formula, symmetry, system, method, remark, result
amorphous In-Ga oxide (In:Ga = 3:1), -, "Ga atom (bonded to 5 O at 1.86 to 1.99 Å), defect-free, quenched sample 4", HSE06 on r²SCAN geometries, such values missed their lab check; a learned potential made the glass, quadrupole coupling C_Q of ⁷¹Ga 16.6 MHz
paired Sc_Al and O_N substituents at the 180° DW on (11-20) in wz-AlN, -, "armchair IDB, q = +1, defect sites (0.333, 0.667, 0) and (0.333, 0.667, -0.5) in the nonpolar reference cell, 1 complex per 107 Å² of boundary", r²SCAN+rVV10, -, shortest bond of Sc (at its best place at the wall) 1.99 Å; Bader charge of Sc (at its best place at the wall) 1.90 e; shortest bond of O (at its best place at the wall) 1.88 Å; Bader charge of O (at its best place at the wall) -1.74 e; shortest bond of Sc (in its preferred domain) 2.01 Å; Bader charge of Sc (in its preferred domain) 1.90 e
the gas-phase reaction Ru(Me-amd)2 → Ru(Me-amd) + Me-amd, -, "Me-amd: N,N'-dimethylacetamidinato", PBE0-D3(BJ), -, Ru-N distance to the leaving ligand in the reactant 2.051 Å; total Wiberg-Mayer bond order to the leaving ligand 0.99; Bader charge on the leaving ligand in the reactant -0.48 e; electronic dissociation energy to unrelaxed fragments 484 kJ/mol
gaseous VCl2⁺, -, "triplet, cation of: vanadium dichloride", ωB97M-V//ωB97X-D3(BJ), "the singlet is spin-contaminated, so the true gap is probably about twice this", electronic energy of the singlet relative to the triplet 0.44 eV
displacement of one H2O from aqueous [HfF(H2O)7]³⁺ by F⁻ to form [HfF2(H2O)6]²⁺, -, -, LC-ωPBE-D3(BJ)/SMD//B3LYP-D4 with no outer waters, the same calculation in ωB97M-V/SMD missed its lab check; the method's mean absolute error on like measurements is 8.8 log units, log10 of the binding constant at 25 °C 26.2
α-cristobalite SiO2(101) with 4.9 single silanols per nm², -, "recoil ejection of O from the surface, one trajectory with 12.07 eV imparted along the outward normal to O lying 1.50 Å below the uppermost atom and held to the surface by 2 O-Si bonds, 1.63 nm² surface cell at 0 K", r²SCAN molecular dynamics, -, force pulling the O back (at 74.07 fs) 0.17 eV/Å; force pulling the O back (at 98.07 fs) 0.07 eV/Å
rhombohedral MoS2, -, Zn interstitial (Zn_i), HSE06, a lower state may be missing; a less sure level; this method missed its lab check, transition level above valence band (+2/+1) 0.64 eV; transition level below conduction band (+2/+1) 0.69 eV; transition level above valence band (+1/0) 0.97 eV; transition level below conduction band (+1/0) 0.37 eV
the reaction Al(CH3)2* + MoO2Br2* → Al(CH3)2Br* + MoO2Br* on Mo(111), -, -, rev-vdW-DF2, this method puts whole depositions too far uphill, reaction energy (each species adsorbed separately) -0.33 eV
nitrogen substituting for oxygen in amorphous indium zinc oxide with In:Zn = 1:5, -, mean over 4 sites with 4 Zn around the replaced O, HSE06, "a learned potential made the glass; not checked against measurements, and a related check on crystals missed; a single hole may be bound too weakly", effective correlation energy U -0.32 eV
clean Cu(111) surface, -, "tricarbonyl(cycloheptatriene)molybdenum adsorbed, 0.88 nm² supercell", transition-state theory on optB88-vdW//r²SCAN+rVV10, not checked against measurements; the adsorbed molecule has a nearly broken bond, Arrhenius activation energy of molecular desorption (250 °C) 0.85 eV; log10 of the rate constant of molecular desorption in s⁻¹ (150 °C) 8.3; log10 of the rate constant of molecular desorption in s⁻¹ (250 °C) 10.3; log10 of the rate constant of molecular desorption in s⁻¹ (350 °C) 11.6; log10 of the rate constant of molecular desorption in s⁻¹ (450 °C) 12.5
"trimethyl(pyrrolidino)silane adsorbed on amorphous Si2N2O with 1.7 NH2, 3.4 OH and 3.4 NH per nm²", -, "intact molecule, surface coverage 0.85 nm^-2", r²SCAN+rVV10, "one small patch, and a learned potential made the glass; the surface is metastable, as it has a lower form", net Bader charge on the adsorbate 0.03 e; vacuum level shift on adsorption -0.20 eV
gas-phase dissociation MoMeF2 → MoMeF + F, -, -, PBE0-D3(BJ)//ωB97X-D3(BJ), not checked against measurements, bond dissociation energy at 0 K 5.32 eV
InP, F-43m, "antiphase boundary on (110), after sliding sideways from the ideal structure, with 2×10²⁰ free holes per cm³", r²SCAN, -, expansion normal to the fault 0.00 Å
β-Si3N4, -, "P substituting for Si (P_Si), spin state with total moment 1 μB for defect charge -2 and 0 μB for defect charge -3", DD-r²SCAN, it has rearranged away from the named sites; one charge is never the lowest (negative U); such values missed their lab check, vertical emission energy if radiative (electron capture at charge -2) 0.29 eV; vertical photoionization energy (electron release from charge -3) 3.02 eV; vertical emission energy if radiative (hole capture at charge -3) 3.93 eV; vertical photoionization energy (hole release from charge -2) 6.66 eV
Ba-alloyed SrTiO3 perovskite with 4 Ba on the Sr sublattice per 8 formula units, -, "one quasi-random cell, (001) film at 0% biaxial strain, space group Cc", HSE06 on r²SCAN+rVV10 geometries, not checked against measurements; for one orientation of the dopants, calculated band gap 3.6 eV
aqueous F⁻ attack on cluster-modeled low-k organosilicate (Si(OH)3-CH3) with Si-C bond rupture, -, "3 additional explicit H₂O, etchant at 1 mol L⁻¹, associative reaction path", r²SCAN-D4/SMD//B3LYP-D4, this method missed its lab check, "Gibbs energy barrier at 25 °C (largest rise from the reactants or any minimum reached first) 146.7 kJ/mol; log10 of the Eyring rate per bond in s⁻¹ (25 °C, 1 mol/L of etchant) -12.9"